DFT results

Crystal & Space group & Case & Theory & Result \\
\hline
VCu2Al & Fm-3m & - & PBEsol & lowest q = 0 optical phonon frequency ν_opt (minus sign if imaginary) 151.8 cm⁻¹; 589 nm reflectivity 41.21 %; n(193 nm) 1.330; imaginary part of the refractive index at 193 nm 2.540 \\
rutile SnO2 & - & (100) in-plane biaxial strain of -3.6% & PET-OMat-S+D3(BJ) (machine-learned potential) & lowest q = 0 optical phonon frequency ν_opt (minus sign if imaginary) 140.9 cm⁻¹ \\